[DFT (PBEsol)] Ca1 In2 Ni1, (001) slab, approximately 8 Å thick: electronic DOS in a window of about ±0.2 eV centered on the Fermi energy = 0.691 states/eV per atom
[DFT-LDA] Ni2 Si1(100) surface (space group No. 129), 11.9 Å thick film: electronic DOS in a window of about ±0.2 eV centered on the Fermi energy = 0.383 states/eV per atom
[WC] In1 Ni2 Sn2, (100) slab, film thickness ca. 9 Å, Miller indices {100} referred to the underlying tetragonal lattice: electronic DOS in a window of about ±0.2 eV centered on the Fermi energy = 0.452 states/eV per atom
[HSE06 hybrid DFT] Ag2In (space group Pnma), (010) surface, 8.4 Å film (remark: doubtful): electronic DOS in a window of about ±0.2 eV centered on the Fermi energy = 0.260 states/eV per atom
[MGGAC] Pd2Ni6N (space group Fm-3m): electronic DOS in a window of about ±0.2 eV centered on the Fermi energy = 1.251 states/eV per atom
[r2SCAN+SOC] Mo2 Si6 W1(001) surface (space group No. 69), 6.8 Å thick film: electronic DOS in a window of about ±0.2 eV centered on the Fermi energy = 0.549 states/eV per atom
[r2SCAN meta-GGA] S1 Sb2 Sc3(11-20) surface (space group No. 164), 5.9 Å thick film: electronic DOS in a window of about ±0.2 eV centered on the Fermi energy = 0.456 states/eV per atom
[r2SCAN meta-GGA] Co1 Ni3 Pd1 (space group No. 160): electronic DOS in a window of about ±0.2 eV centered on the Fermi energy = 1.103 states/eV per atom, spin polarisation near the Fermi level = -71.74 %, maximum local spin moment = 2.005 μB
[optB88-vdW] Al5 S8(001) surface (space group No. 216), 14.7 Å thick film: electronic DOS in a window of about ±0.2 eV centered on the Fermi energy = 0.373 states/eV per atom
[DFT (PBEsol)] Ga1 In2 Mg6(10-10) surface (space group No. 189), 20.8 Å thick film (remark: doubtful: the k-mesh, or the interpolation on it, may be too coarse): electronic DOS in a window of about ±0.2 eV centered on the Fermi energy = 0.329 states/eV per atom
[r2SCAN+SOC] Ge1 Si1 Ta4(101) surface (space group No. 124), 3.9 Å thick film: electronic DOS in a window of about ±0.2 eV centered on the Fermi energy = 0.779 states/eV per atom
[r2SCAN meta-GGA] Al2 La1 Y4, (11-20) slab, thickness t ≈ 8 Å (ordered-cell indices), In substitution at the outermost Al sites: electronic DOS in a window of about ±0.2 eV centered on the Fermi energy = 1.137 states/eV per atom
[DFT (PBEsol)] Pd1 Pt1 Sc1 Zn1 (space group No. 119): electronic DOS in a window of about ±0.2 eV centered on the Fermi energy = 0.338 states/eV per atom, average Fermi velocity = 6.270 10⁵ m/s
[DFT-LDA] Sn1 Ta1, (001) slab, approximately 11 Å thick: electronic DOS in a window of about ±0.2 eV centered on the Fermi energy = 0.460 states/eV per atom
[SOGGA] RuRhZnSn (space group F-43m), (110) surface, 4.4 Å film: electronic DOS in a window of about ±0.2 eV centered on the Fermi energy = 1.543 states/eV per atom
[rev-vdW-DF2] Pt3 Ti2 (space group No. 63): electronic DOS in a window of about ±0.2 eV centered on the Fermi energy = 0.633 states/eV per atom